First-principles data

Crystal, Symmetry, System, Method, Remark, Result
Cr₂RhN, R3m, -, GGA-PBEsol, -, bulk modulus 308 GPa
AgCuCdSiS₄, I-4, "Sb substituting for Cd (Sb_Cd), 1 of 4 replaced", HSEsol, -, calculated gap between filled and empty levels 0.000 eV
TiMoGa, I4mm, "Zn substituting for Ga, 1 in 9", r²SCAN, -, density of states within about 0.4 eV of the Fermi level 0.895 states/eV per atom
CdZnS₂ (100), Pmn2₁, 7.9 Å thick, vdW-DF-C09, -, electron affinity 3.9 eV
Li2HfTeO6, R3, "P substituting for O (4-fold site), 1 in 24", optB88-vdW, -, net spin moment of the cell 1 μB; largest spin moment on one atom 0.348 μB
PdAu₃ (10-10), P6₃/mmc, 9.8 Å thick, r²SCAN, -, density of states within about 0.2 eV of the Fermi level 0.300 states/eV per atom
UCo2Ge2, I4/mmm, "Cu substituting for Co, 1 in 10", r²SCAN, doubtful, density of states within about 0.4 eV of the Fermi level 0.684 states/eV per atom; spin polarisation near the Fermi level 29.02 %; net spin moment of the cell 1.644 μB; largest spin moment on one atom 2.214 μB
LiSnAs (10-11), R-3m, 14.4 Å thick, GGA-PBEsol, -, mean distance to the nearest neighbour 2.645 Å; distance between the film's outermost nuclei 12.87 Å; shortest distance between two atoms 2.571 Å
VNbO4, Cmm2, "(010) surface, 10.0 Å film", r²SCAN, -, net magnetic moment 0.3 μB per atom
Cd₂Hg₂S₃Te, Pm, "neutral Hg on the Te site (Hg_Te), cell size N_atoms = 32", AK13, -, calculated widest gap near the Fermi level 1.027 eV; calculated gap between filled and empty levels 1.027 eV
Na₂PdO₃, C2/m, "Ca substituting for Na (Ca_Na) (site 2 of 3), 1 of 12 replaced", AM05, -, calculated widest gap near the Fermi level 0.975 eV; calculated gap between filled and empty levels 0.000 eV
Na₂Cu₂ZrS₄, C2/m, -, HSE12s, -, calculated band gap 0.9 eV
Ti₄MoNi, P4/mmm, -, SevenNet-0 (machine-learned potential), -, formation energy -0.3 eV per atom
Sr₃Mg₂Au₃Sn (010), Amm2, 13.5 Å thick, GGA-PBEsol, -, work function 2.8 eV
VRe2O8, P-3m1, -, rev-vdW-DF2, -, net magnetic moment 0.2 μB per atom
Ru2NiCu, P4/mmm, "neutral Cu vacancy, 36-atom cell", GGA-PBEsol, -, density of states within about 0.4 eV of the Fermi level 1.265 states/eV per atom